Simulation summary

| formula | space group | theory | mean atomic volume [A^3/atom] |
|---|---|---|---|
| CdZrN2 | P3m1 | r²SCAN | 14 |